compound, system, method, remark, PL band width W(0 K) for electron capture by the +1 state [eV], full width at half maximum of the emission band at 0 K for hole capture at charge 0 [eV]
3C-silicon carbide, "Au_Si defect, μ_tot(q = +1) = 2 μB, μ_tot(q = 0) = 3 μB", DD-r2SCAN, such values missed their lab check, 0.33, 0.31